DFT results

Q: What does r2SCAN give for a rhombohedral Ti3Os2C2(0001) slab (No. 166)?
A: The surface energy per unit area is 2.44 J/m².

Task: estimate the r2SCAN result for a monoclinic Li10SrLa4Al4SiO20(100) slab (No. 8).
Answer: surface energy per unit area 1.30 J/m²

Q: What does r2SCAN give for the (210) surface of CaThBi2 (P4/mmm)?
A: The surface energy per unit area is 0.66 J/m².

Task: estimate the RPBE result for a rhombohedral Pd3S2(11-23) slab (No. 155).
Answer: surface energy per unit area 0.39 J/m²

Q: What does r2SCAN give for a cubic Au3In7(110) slab (No. 229)?
A: The surface energy per unit area is 0.51 J/m².

Q: What does r2SCAN give for a monoclinic Sr2Si3O8(100) slab (No. 14)?
A: The surface energy per unit area is 0.92 J/m².

Task: estimate the r2SCAN result for a cubic Ba3SrO4(210) slab (No. 221).
Answer: surface energy per unit area 0.63 J/m²

Q: What does r2SCAN give for a rhombohedral Zr4V2W3Re3(02-21) slab (No. 166)?
A: The surface energy per unit area is 3.17 J/m².

Task: estimate the r2SCAN result for a (110)-oriented surface of paracelsian (BaAl2Si2O8).
Answer: surface energy per unit area 1.17 J/m²

Q: What does r2SCAN give for an orthorhombic WPt2(001) slab (No. 63)?
A: The surface energy per unit area is 2.12 J/m².

Q: What does r²SCAN+rVV10 give for a cubic NdSb(100) slab (No. 225)?
A: The surface energy per unit area is 0.72 J/m².

Task: estimate the r2SCAN result for a triclinic Cu2Ti2O5(111) slab (No. 2).
Answer: surface energy per unit area 0.49 J/m²

Task: estimate the r2SCAN result for the (3-1-21) surface of TlBa2TaO6 (R-3) (remark: may be polar).
Answer: surface energy per unit area 1.13 J/m²

Task: estimate the r2SCAN result for the (331) surface of ScPt7 (Fm-3m).
Answer: surface energy per unit area 1.93 J/m²

Task: estimate the r²SCAN+rVV10 result for an orthorhombic Nb3I6F(111) slab (No. 64).
Answer: surface energy per unit area 0.19 J/m²

Q: What does r2SCAN give for a tetragonal NbS(112) slab (No. 109)?
A: The surface energy per unit area is 1.09 J/m².